Simulation summary

At the RPBE ΔSCF on r2SCAN+rVV10 geometries level, a Si atom (bonded to 3 H and N, and to Ru of the surface) of intact adsorbed SiH3(NiPr2) on Ru(0001), with a quarter layer of O in hcp hollows (2×2) (coverage 0.99 per nm²) (remark: not checked against measurements; at best metastable, as a reacted form is lower) shows a core-level Si 2p3/2 binding-energy shift (relative to Si bonded to 3 H and N in gaseous SiH3(NiPr2), after adding the adsorbate-free surface's work function) of -0.77 eV.
According to PBEsol ΔSCF on r2SCAN+rVV10 geometries, a Si atom (in C3H9Si; bonded to 3 C, and to 3 Co of the surface) of reacted SiHMe3 (split into C3H9Si (on Co) and H (on Co)) on adsorbate-free Co (0001) facet (coverage = 1.19/nm2) (remark: not checked against measurements; other products may be lower) has a core-level Si 2p3/2 binding-energy shift (relative to Si bonded to H and 3 C in gaseous SiHMe3, after adding the adsorbate-free surface's work function) of -1.41 eV.
At the r2SCAN ΔSCF on r2SCAN+rVV10 geometries level, a Si atom (in H4NSi3; bonded to H and N, and to 2 Ru and Al of the surface) of reacted trisilylamine (split into H4NSi3 (on Al and Ru) and 5 × H (on Ru)) on bare RuAl(110) (coverage 1.00 per nm²) (remark: not checked against measurements; other products may be lower) shows a core-level Si 2p3/2 binding-energy shift (relative to Si bonded to 3 H and N in gaseous SiH3(NSi2H6), after adding the adsorbate-free surface's work function) of -3.11 eV, an initial-state part of the Si 2p3/2 shift (relative to Si bonded to 3 H and N in gaseous SiH3(NSi2H6), after adding the adsorbate-free surface's work function) of 0.21 eV and a final-state (screening) part of the Si 2p3/2 shift (relative to Si bonded to 3 H and N in gaseous SiH3(NSi2H6), after adding the adsorbate-free surface's work function) of -3.32 eV.
At the r2SCAN ΔSCF on r2SCAN+rVV10 geometries level, a Si atom (in Cl2Si; bonded to 2 Cl, and to 2 Si of the surface) of reacted SiCl2 (inserted into a surface Si-Si bond) on Si(100)-(2×1), with one H on each dimer atom (coverage 0.85 per nm²) (remark: not checked against measurements; other products may be lower) shows a core-level Si 2p3/2 binding-energy shift (relative to Si bonded to 2 Cl in gaseous SiCl2) of -3.51 eV, an initial-state part of the Si 2p3/2 shift (relative to Si bonded to 2 Cl in gaseous SiCl2) of -0.56 eV and a final-state (screening) part of the Si 2p3/2 shift (relative to Si bonded to 2 Cl in gaseous SiCl2) of -2.95 eV.